Calculated properties

Compound	Case	Theory	Remark	Result
α-alumina	zinc-yttrium pair (Zn_Al–Y_Al), most stable geometry for each charge state	HSE	the supercell may bias an open shell's anisotropy; not checked against measurements	E_f(strained) − E_f(unstrained) for q = +1 at EF = E_VBM, hydrostatic ΔV/V0 = -1.5% 470 meV; E_f(strained) − E_f(unstrained) for q = +1 at EF = E_VBM, hydrostatic ΔV/V0 = +1.5% -465 meV; change in defect formation energy at -2% biaxial strain in the (001) plane for charge state +1, with the Fermi level at the VBM 1245 meV; change in defect formation energy at +2% biaxial strain in the (001) plane for charge state +1, with the Fermi level at the VBM -1045 meV; ΔE_form (-1% strain, uniaxial stress ∥ [100], q = +1, EF at VBM, most stable orientation) 185 meV; ΔE_form (+1% strain, uniaxial stress ∥ [100], q = +1, EF at VBM, most stable orientation) -221 meV
ZB gallium arsenide	silicon-magnesium pair (Si_Ga–Mg_Ga), most stable geometry for each charge state	HSE	-	ΔEf (q = 0) at a hydrostatic volume change ΔV/V0 = -1.5% 21 meV; ΔEf (q = 0) at a hydrostatic volume change ΔV/V0 = +1.5% -22 meV; E_f(ε) − E_f(0) for charge state q = 0, biaxial strain ε = -2% in the (001) plane, most favorable orientation 16 meV; E_f(ε) − E_f(0) for charge state q = 0, biaxial strain ε = +2% in the (001) plane, most favorable orientation -54 meV; change in defect formation energy at -1% strain under uniaxial stress along [110] for charge state 0, most favorable orientation 4 meV; change in defect formation energy at +1% strain under uniaxial stress along [110] for charge state 0, most favorable orientation -15 meV
ZB indium phosphide	substitutional ruthenium impurity at the indium site (Ru_In), most stable geometry for each charge state	HSE	the spin is unsure	E_f(strained) − E_f(unstrained) for q = -1 at EF = E_VBM, hydrostatic ΔV/V0 = -1.5% -104 meV; E_f(strained) − E_f(unstrained) for q = -1 at EF = E_VBM, hydrostatic ΔV/V0 = +1.5% 99 meV; strain-induced change in formation energy of the defect in charge state -1 with the Fermi level at the valence band maximum, most favourable orientation, (001) biaxial strain of -2% -260 meV; strain-induced change in formation energy of the defect in charge state -1 with the Fermi level at the valence band maximum, most favourable orientation, (001) biaxial strain of +2% -133 meV; ΔE_form (-1% strain, uniaxial stress ∥ [110], q = -1, EF at VBM, most stable orientation) -119 meV; ΔE_form (+1% strain, uniaxial stress ∥ [110], q = -1, EF at VBM, most stable orientation) -34 meV
4H-silicon carbide	silicon-oxygen pair (Si_C–O_C), most stable geometry for each charge state	HSE	not checked against measurements	E_f(strained) − E_f(unstrained) for q = +2 at EF = E_VBM, hydrostatic ΔV/V0 = -1.5% 326 meV; E_f(strained) − E_f(unstrained) for q = +2 at EF = E_VBM, hydrostatic ΔV/V0 = +1.5% -323 meV; change in defect formation energy at -2% biaxial strain in the (001) plane for charge state +2, with the Fermi level at the VBM 982 meV; change in defect formation energy at +2% biaxial strain in the (001) plane for charge state +2, with the Fermi level at the VBM -736 meV; ΔE_form (-1% strain, uniaxial stress ∥ [100], q = +2, EF at VBM, most stable orientation) 262 meV; ΔE_form (+1% strain, uniaxial stress ∥ [100], q = +2, EF at VBM, most stable orientation) -136 meV
α-quartz silica	sodium-sulfur pair (Naᵢ–S_O), most stable geometry for each charge state	HSE	depends on the cell's size; not checked against measurements	E_f(strained) − E_f(unstrained) for q = -1 at EF = E_VBM, hydrostatic ΔV/V0 = -1.5% 136 meV; E_f(strained) − E_f(unstrained) for q = -1 at EF = E_VBM, hydrostatic ΔV/V0 = +1.5% -128 meV; change in defect formation energy at -2% biaxial strain in the (001) plane for charge state -1, with the Fermi level at the VBM 295 meV; change in defect formation energy at +2% biaxial strain in the (001) plane for charge state -1, with the Fermi level at the VBM -272 meV; ΔE_form (-1% strain, uniaxial stress ∥ [100], q = -1, EF at VBM, most stable orientation) 38 meV; ΔE_form (+1% strain, uniaxial stress ∥ [100], q = -1, EF at VBM, most stable orientation) -117 meV